DFT results

formula	system	method	remark	orders of magnitude by which uptake on Mo(110) is faster than on AlN at 250 °C	orders of magnitude by which uptake on Mo(110) is faster than on AlN at 400 °C	orders of magnitude by which uptake on Mo(110) is faster than on AlN at 550 °C
bare Mo(110) vs. AlN(0001), surface Al atoms ¾ NH2-capped and ¼ NH3-capped	initial uptake of MoCl5 after the inhibitor bis(dimethylamino)dimethylsilane (100 Pa; a full layer wherever it stays), precursor gas at 10 Pa	transition-state theory on r2SCAN+rVV10 (no better than guessing on published processes)	this method missed its lab check on sticking probabilities; first steps on ideal surfaces, not a film's selectivity; this approach missed its lab check on selectivity; uptake on AlN may be too low; uptake on Mo(110) is rough	3.2	3.6	3.8